Simulation summary

formula	case	method	remark	imaginary vibrational frequency of F in the fixed host (lowest of three modes) [cm⁻¹]	F vibrational frequency (second highest of three modes, frozen lattice) [cm⁻¹]	highest of the three F normal-mode frequencies in a rigid host [cm⁻¹]
atomic F at the stepped Ir(211) surface	the most weakly bound atom of an adsorbed layer of 5.5 F atoms/nm² (4 per cell), with the others left on the surface, most stable site	rev-vdW-DF2	-	42	146	573
atomic F on the Cu(110) surface	1.8 F atoms/nm², most stable site	rev-vdW-DF2	has an imaginary mode, so a lower structure may lie near	88	253	360